| formula | symmetry | functional | theoretical excess of the optical onset over the energy gap [eV] | direct-transition absorption onset at α = 10 × 10⁴ cm⁻¹ [eV] | α at 589 nm (direct transitions only) [per μm] | ideal solar conversion efficiency of a 0.5 micron thick PV cell without phonon-assisted absorption [%] |
|---|---|---|---|---|---|---|
| CsTl₂BS₃ | P2₁/m | r2SCAN+rVV10 shifted to the HSE06 gap | 0.21 | 3.28 | 0.00 | 8.2 |
| K₅PaSe₅ | C2/m | r2SCAN+rVV10 shifted to the HSE06 gap | 0.03 | 2.73 | 0.00 | 9.0 |
| BiIn₂Se₄I | Pnma | r2SCAN+rVV10 shifted to the HSE06 gap | 0.07 | 2.70 | 0.00 | 17.4 |
| CeUH₂Br₄ | P-6m2 | r2SCAN+rVV10 shifted to the HSE06 gap | 0.17 | 3.71 | 0.00 | 4.1 |
| LiV₃O₆ | P1 | r2SCAN+U shifted to the HSE06 gap | 0.03 | 2.41 | 0.00 | 15.7 |
| Y₂SiBr₂ | P-3m1 | r2SCAN+rVV10 shifted to the HSE06 gap | 0.48 | 0.89 | 33 | 5.6 |
| PaOSeI | R3m | r2SCAN+rVV10 shifted to the HSE06 gap | 0.17 | 1.95 | 15 | 24.9 |
| ordered Mg₀.₂₅Cd₀.₅Zn₀.₂₅Te | I-4 | r2SCAN+rVV10 shifted to the HSE06 gap | 0.03 | 3.25 | 0.00 | 18.4 |
| Na₃BaCa₂BiSb₂ | Amm2 | r2SCAN shifted to the HSE06 gap + SOC | 0.51 | 1.91 | 18 | 19.6 |
| LaPoF | P6₃/mmc | r2SCAN shifted to the HSE06 gap + SOC | 0.18 | 2.20 | 7.4 | 17.3 |
| Sr3CrN4 | Pbca | r2SCAN shifted to the HSE06 gap | 0.14 | 2.87 | 0.00 | 9.3 |
| CsBiSnTe₃ | P2₁/m | r2SCAN shifted to the HSE06 gap + SOC | 0.15 | 1.38 | 28 | 19.7 |